MnFeAl2 (I4/mmm)
functional: r2SCAN
remark: metallic, and in good metals electrons carry most of the heat
bulk over shear modulus: 1.70
longitudinal sound speed: 6.45 km/s
transverse sound speed: 3.70 km/s
mean sound speed: 4.11 km/s
Debye temperature: 516 K
minimum lattice thermal conductivity: 1.4 W/(m K)

HgZn$_{2}$Te$_{3}$ (Cc)
functional: r2SCAN+rVV10
bulk over shear modulus: 2.39
longitudinal sound speed: 3.41 km/s
transverse sound speed: 1.77 km/s
mean sound speed: 1.98 km/s
Debye temperature: 190 K
minimum lattice thermal conductivity: 0.40 W/(m K)

C$_{4}$H$_{16}$In$_{2}$N$_{2}$S$_{7}$Sb$_{2}$ (C2/c)
functional: r2SCAN+rVV10
bulk over shear modulus: 1.77
longitudinal sound speed: 3.18 km/s
transverse sound speed: 1.80 km/s
mean sound speed: 2.01 km/s
Debye temperature: 246 K
minimum lattice thermal conductivity: 0.64 W/(m K)

TaPtCu (Imm2)
functional: r2SCAN
remark: metallic, and in good metals electrons carry most of the heat
bulk over shear modulus: 2.55
longitudinal sound speed: 4.69 km/s
transverse sound speed: 2.38 km/s
mean sound speed: 2.67 km/s
Debye temperature: 323 K
minimum lattice thermal conductivity: 0.87 W/(m K)

CaCuZn$_{3}$ (Cmcm)
functional: r2SCAN
remark: metallic, and in good metals electrons carry most of the heat
bulk over shear modulus: 3.70
longitudinal sound speed: 4.01 km/s
transverse sound speed: 1.79 km/s
mean sound speed: 2.02 km/s
Debye temperature: 229 K
minimum lattice thermal conductivity: 0.62 W/(m K)

C$_{5}$H$_{9}$N$_{3}$S (P$\bar{1}$)
functional: r2SCAN+rVV10
bulk over shear modulus: 2.66
longitudinal sound speed: 3.89 km/s
transverse sound speed: 1.95 km/s
mean sound speed: 2.18 km/s
Debye temperature: 304 K
minimum lattice thermal conductivity: 0.95 W/(m K)

C$_{18}$H$_{36}$N$_{8}$O$_{8}$S$_{2}$ (P$\bar{1}$)
functional: r2SCAN+rVV10
bulk over shear modulus: 2.25
longitudinal sound speed: 4.93 km/s
transverse sound speed: 2.60 km/s
mean sound speed: 2.91 km/s
Debye temperature: 425 K
minimum lattice thermal conductivity: 1.4 W/(m K)

Ba2Sr3LaTe6 (C2/m)
functional: r2SCAN+rVV10
remark: metallic, and in good metals electrons carry most of the heat
bulk over shear modulus: 1.72
longitudinal sound speed: 3.61 km/s
transverse sound speed: 2.06 km/s
mean sound speed: 2.29 km/s
Debye temperature: 203 K
minimum lattice thermal conductivity: 0.38 W/(m K)

FePtSbO6 (P-31c)
functional: r2SCAN+U
bulk over shear modulus: 2.04
longitudinal sound speed: 6.35 km/s
transverse sound speed: 3.46 km/s
mean sound speed: 3.86 km/s
Debye temperature: 516 K
minimum lattice thermal conductivity: 1.5 W/(m K)

Ta$_{6}$W$_{5}$Mo (Immm)
functional: r2SCAN
remark: metallic, and in good metals electrons carry most of the heat
bulk over shear modulus: 3.46
longitudinal sound speed: 4.50 km/s
transverse sound speed: 2.06 km/s
mean sound speed: 2.32 km/s
Debye temperature: 270 K
minimum lattice thermal conductivity: 0.73 W/(m K)

RbCdB$_{3}$O$_{6}$ (C2/c)
functional: r2SCAN
bulk over shear modulus: 3.30
longitudinal sound speed: 4.18 km/s
transverse sound speed: 1.94 km/s
mean sound speed: 2.19 km/s
Debye temperature: 273 K
minimum lattice thermal conductivity: 0.79 W/(m K)

LaPt$_{3}$S$_{4}$ (Pm$\bar{3}$n)
functional: r2SCAN
remark: metallic, and in good metals electrons carry most of the heat
bulk over shear modulus: 3.09
longitudinal sound speed: 4.40 km/s
transverse sound speed: 2.09 km/s
mean sound speed: 2.35 km/s
Debye temperature: 262 K
minimum lattice thermal conductivity: 0.67 W/(m K)